Ga$_{3}$AlAsSb$_{3}$ (P3m1, trigonal) | HSE | density of electronic states g(E) within roughly 0.2 eV on either side of the Fermi level 0.018 states/eV per atom
Sc-Cu-Ru compound Sc$_{4}$CuRu$_{3}$ (Im$\bar{3}$m, cubic) | PET-OMAD-S (machine-learned potential) | polycrystalline shear wave velocity 2.733 km s⁻¹ | θ$_{D}$ from elastic constants 361.8 K
W-Pt compound WPt$_{2}$ (Immm, orthorhombic), -0.75% uniaxial strain along [100] | HSE | calculated bandgap 0.00 eV
Sn$_{4}$CGe$_{3}$ (Amm2, orthorhombic) | HSE | calculated bandgap 0.00 eV